Simulation summary

Within DFT (r2SCAN), an interstitial Al atom in chromium dinitride in P6_3/mmc is found to have a change in cell volume induced by one extra aluminum atom of 20.2 Å^3 and a change in total magnetic moment of the cell on adding one Al atom of 2.82 μB.